First-principles data

| formula | symmetry | method | shear modulus [GPa] | Young's modulus [GPa] |
|---|---|---|---|---|
| LaZn$_{3}$ | Cmcm | DFT (PBE) | 22.7 | 60 |